Computed values

(H3O)SO3F (Pnma); r2SCAN+rVV10; VB1–VB2 splitting: 0.00 eV